Within rev-vdW-DF2, the band of the antisymmetric C-H stretch of CH3 bonded to O (2 modes per cell) at the reacting site after the step O-HfCl3* + MeOH → O-HfCl2(OMe)* + HCl (earlier: HfCl4 binds at O-H and loses Cl as HCl) on α-cristobalite SiO2(101) surface with 4.9 single silanol groups per nm² (1.6 nm² supercell) (remark: the product may have lower forms) is found to have a mean internuclear distance r of the bonds taking part in the stretch of 1.103 Å.